First-principles data

Crystal & Case & Functional & Remark & Initial-state contribution to the O 1s binding energy shift from the average over O atoms in the defect-free film [eV] & O 1s binding energy shift in the initial-state approximation, relative to the same atom without the defect [eV] \\
\hline
a-InGaZnO$_{4}$ at a low density of 5.24 g/cm³ & O atom (bonded to 1 In, 1 Ga and 1 Zn; 2.90 Å from the defect) at an O vacancy holding one H (charge -1; as H on metal; the missing O was bonded to 2 In, 1 Ga and 1 Zn; nearest metals Zn at 1.8 Å, Ga at 1.9 Å, In at 2.0 Å, In at 2.6 Å and In at 3.8 Å) & r²SCAN & not checked against measurements; a learned potential made the glass; it may ionize in a larger cell; metals trap two of the electrons, and in HSE06 such forms are almost never as stable as charge +1; without the cell's charged background, about 0.2 eV higher per unit of positive charge; with the core hole its sign may differ & -0.10 & -0.11 \\
amorphous In-Ga-O with In:Ga = 3:1 & O atom (bonded to 1 In and 2 Ga; 3.20 Å from the defect) at interstitial H (charge -1; as H on metal; nearest metals Ga at 1.5 Å, Ga at 3.0 Å, In at 3.0 Å, Ga at 3.1 Å and Ga at 3.2 Å) & r²SCAN & not checked against measurements; a learned potential made the glass; usually not the lowest form at this charge; without the cell's charged background, about 0.2 eV higher per unit of positive charge; with the core hole its sign may differ & -0.37 & -0.08 \\